Computed values

DFT-r2SCAN gives WCo5 [Amm2] a total magnetic moment per atom of 1.24 μB/atom.
DFT-r2SCAN gives intermetallic PtPd3Fe4 [I4/mmm] (alternating spin-up and spin-down (110) planes) a total magnetic moment per atom of 0.00 μB/atom.